{"formula": "Y2IrZn", "sg": "P21/m", "xc": "r²SCAN", "electron occupation of the 4d subshell per yttrium atom": 2.2, "mean energy of the filled yttrium 4d states measured from the Fermi level [eV]": -2.13, "electron occupation of the 5d subshell per iridium atom": 8.2, "mean energy of the filled iridium 5d states measured from the Fermi level [eV]": -2.55, "electron occupation of the 3d subshell per zinc atom": 9.9, "mean energy of the filled zinc 3d states measured from the Fermi level [eV]": -7.51}
{"formula": "Mg3Rh2Pt", "sg": "Cmmm", "xc": "r²SCAN", "real dielectric function ε1(633 nm)": -8.6, "imaginary part of the dielectric function at 633 nm": 17}